Calculated properties

formula & symmetry & theory & remark & net magnetic moment [μB per atom] \\
\hline
Eu1 Pt1 Si1 & P2$_{1}$3, cubic & DFT (r2SCAN) & the magnetic order is undecided & 2.3 \\